First-principles data

Formula, Symmetry, System, Theory, Remark, Result
4H-SiC, -, "Ir atom occupying a Si lattice site (Ir_Si), Si(h) site, total magnetization 2 μ_B (q = -1) and 3 μ_B (q = -2)", r2SCAN, "such barriers missed their lab check, and real ones can be far lower", "classical electron trapping barrier from configuration-coordinate potential energy curves, defect charge -1 before capture 0.01 eV; Marcus barrier for electron capture in charge state -1 0.01 eV"
beta-Ga₂O₃, -, "Mg atom occupying a Ga lattice site (Mg_Ga), Ga site, CN = 6 (O), d_avg = 2.00 Å, M = 1 μB (q = 0), 0 μB (q = -1)", DD-r²SCAN, "the carrier changes its orbital on the way; this level is far from its measurements; such barriers missed their lab check, and real ones can be far lower", "classical electron trapping barrier from configuration-coordinate potential energy curves, defect charge 0 before capture 1.04 eV; Marcus barrier for electron capture in charge state 0 1.27 eV"
alpha-Al₂O₃, "R3̄c, #167", "P atom occupying an Al lattice site (P_Al), spin-polarized, total moment 1 μB at charge state +1 and 0 μB at charge state 0", DD-r²SCAN, "one charge is never the lowest (negative U); from an extrapolated curve; such barriers missed their lab check, and real ones can be far lower", "classical electron trapping barrier from configuration-coordinate potential energy curves, defect charge +1 before capture 0.90 eV"
beta-Si3N4, P63/m, "vacancy of N, on the N site with 3 Si neighbours at a mean 1.74 Å, net spin 1 μB at charge 0 and 0 μB at charge -1, in a metastable form at charge 0", DD-r²SCAN, "from an extrapolated curve; such barriers missed their lab check, and real ones can be far lower", "classical electron trapping barrier from configuration-coordinate potential energy curves, defect charge 0 before capture 1.22 eV"
wurtzite GaN, -, "pair made of an As atom occupying a N lattice site and the H interstitial (As_N–Hᵢ), net magnetization 1 μB (q = 0), 0 μB (q = -1), metastable geometry for q = 0", HSE06, "one charge is never the lowest (negative U); such barriers missed their lab check, and real ones can be far lower", "classical electron trapping barrier from configuration-coordinate potential energy curves, defect charge 0 before capture 0.08 eV; Marcus barrier for electron capture in charge state 0 0.23 eV"
wurtzite ZnO, -, "pair made of an O vacancy defect and the H interstitial (Vac_O–Hᵢ), net magnetization 0 μB (q = +3), 1 μB (q = +2), metastable geometry for q = +3", HISS, "one charge is never the lowest (negative U); the pair isn't bound at some charges; one vibration describes it poorly; such barriers missed their lab check, and real ones can be far lower", "classical barrier to hole trapping by the defect in charge state +2, from configuration-coordinate curves 0.06 eV"
ZB InP, -, "Ga atom occupying a P lattice site (Ga_P), spin-polarized, total moment 2 μB at charge state 0 and 1 μB at charge state -1", r2SCAN, "the spin is unsure; from an extrapolated curve; such barriers missed their lab check, and real ones can be far lower", "classical electron trapping barrier from configuration-coordinate potential energy curves, defect charge 0 before capture 0.07 eV; classical barrier to hole trapping by the defect in charge state -1, from configuration-coordinate curves 0.22 eV"
ZnGaInO₄, "P2/m, #10", "pair made of an Al atom occupying a Zn lattice site and an O vacancy defect (Al_Zn–Vac_O), ordered cation arrangement, O site bonded to 3 In and 1 Zn at 2.12 Å on average, net magnetization 0 μB (q = +3), 1 μB (q = +2)", HSE06, "one charge is never the lowest (negative U); the pair isn't bound at some charges; such barriers missed their lab check, and real ones can be far lower", "classical barrier to hole trapping by the defect in charge state +2, from configuration-coordinate curves 0.58 eV"
monoclinic HfO2, P21/c, "Ti on Hf's site, net spin 0 μB at charge 0 and 1 μB at charge -1", HSE06, "the host also self-traps holes; such barriers missed their lab check, and real ones can be far lower", "classical barrier to hole trapping by the defect in charge state -1, from configuration-coordinate curves 2.25 eV; hole capture barrier from Marcus theory (initial charge state -1) 1.80 eV"
diamond cubic Si, Fd-3m, "Zn on Si's site next to a vacancy of Si, net spin 0 μB at charge 0 and 1 μB at charge -1", r2SCAN, "it has rearranged away from the named sites; the carrier changes its orbital on the way; from an extrapolated curve; such barriers missed their lab check, and real ones can be far lower", "classical electron trapping barrier from configuration-coordinate potential energy curves, defect charge 0 before capture 0.74 eV"
diamond-cubic Ge, Fd-3m, "Hg on Ge's site, net spin 2 μB at charge 0 and 1 μB at charge -1", HSE06, "the spin is unsure; less sure for a partly filled level; depends on the cell's size; a real capture probably passes through an excited state; from an extrapolated curve; such barriers missed their lab check, and real ones can be far lower", "classical electron trapping barrier from configuration-coordinate potential energy curves, defect charge 0 before capture 1.56 eV; classical barrier to hole trapping by the defect in charge state -1, from configuration-coordinate curves 0.16 eV"
monoclinic ZrO₂, "P2₁/c, #14", "Re atom occupying a Zr lattice site (Re_Zr), spin-polarized, total moment 2 μB at charge state +1 and 3 μB at charge state 0", HSE06, "a lower electronic state was found; from an extrapolated curve; such barriers missed their lab check, and real ones can be far lower", "classical electron trapping barrier from configuration-coordinate potential energy curves, defect charge +1 before capture 0.10 eV"